{"formula": "the reaction Rh(CH2CHCH2)2* → Rh(CH2CHCH2)(CH2CHCH)* + H* on Rh(211)", "xc": "rev-vdW-DF2", "remark": "this method missed its lab check", "activation barrier from the adsorbed reactant [eV]": 0.56}
{"formula": "cleavage of fluorine from surface-bound SiClF3, with SiClF2 and F both staying adsorbed, on CoSi2(111) terminated by silicon", "xc": "optB88-vdW//rev-vdW-DF2", "remark": "the same calculation in rev-vdW-DF2 missed its lab check", "activation barrier from the adsorbed reactant [eV]": 1.10, "energy of the transition state relative to the gas-phase reactant [eV]": 0.76}
{"formula": "CHCHC(CCH)CHC(ads) → CHCC(CH)CHC(ads) + CH(ads) on Ru(10-15)", "xc": "r2SCAN+rVV10//rev-vdW-DF2", "remark": "the same calculation in rev-vdW-DF2 missed its lab check", "activation barrier from the adsorbed reactant [eV]": 1.19}
{"formula": "Mo(110): SiH2OC(CH3)(CHC(CH3)(O))* -> SiHOC(CH3)(CHC(CH3)(O))* + H*", "xc": "rev-vdW-DF2", "remark": "this method missed its lab check", "activation barrier from the adsorbed reactant [eV]": 0.09}
{"formula": "cleavage of hydrogen from surface-bound CNH2, with CNH and H both staying adsorbed, on Al3Ti(110) terminated by aluminum", "xc": "RPBE//rev-vdW-DF2", "activation barrier from the adsorbed reactant [eV]": 1.18}
{"formula": "SiFCH3(ads) → CH3(ads) + SiF(ads) on Ir(111)", "xc": "rev-vdW-DF2", "remark": "this method missed its lab check", "activation barrier from the adsorbed reactant [eV]": 0.39}
{"formula": "HCHO* → HCO* + H* on Ni/Si-terminated NiSi(111)", "xc": "rev-vdW-DF2", "remark": "this method missed its lab check", "activation barrier from the adsorbed reactant [eV]": 0.91, "energy of the transition state relative to the gas-phase reactant [eV]": -1.33}
{"formula": "reaction Ta(N(CH3)2)(NH2)* → Ta(N(CH3)2)* + NH2* on N-terminated ε-TaN(10-11)", "xc": "rev-vdW-DF2", "remark": "this method missed its lab check", "activation barrier from the adsorbed reactant [eV]": 0.83}
{"formula": "reaction MoBr* → Mo* + Br* on Si-terminated tetragonal MoSi2(112) precovered with 7.3 Si per nm²", "case": "cell cross-section 1.24 nm^2", "xc": "rev-vdW-DF2", "remark": "this method missed its lab check on clean surfaces' barriers; the search may have missed a lower arrangement of the layer; only an estimate, as no saddle converged", "activation barrier from the adsorbed reactant [eV]": 0.33, "energy of the transition state less that on the clean surface, both relative to the gas [eV]": -0.58}
{"formula": "Mo(NH3)F3* → Mo(NH3)F2* + F* on the Mo/N-terminated β-Mo2N(001) surface", "xc": "RPBE//rev-vdW-DF2", "activation barrier from the adsorbed reactant [eV]": 0.31}
{"formula": "the reaction Al(acac)Cl2* → AlCl2* + acac* on Al/Sc-terminated Al3Sc(111)", "case": "acac: acetylacetonate", "xc": "rev-vdW-DF2", "remark": "this method missed its lab check", "activation barrier from the adsorbed reactant [eV]": 0.69, "energy of the transition state relative to the gas-phase reactant [eV]": -1.20}